First-principles data

Formula; Space group; System; Functional; Remark; Result
Ca2ZnGa3Al4; No. 115; Cu incorporated on the Ga sublattice (4-fold site), 1/12 substitution; DFT (LDA); doubtful; N(E) within ~0.4 eV of EF 0.245 states/eV per atom
2H-MoSSe; No. 186; two-dimensional crystal, 3 ML; r2SCAN+D3(BJ); -; cleaving energy 0.5 J/m²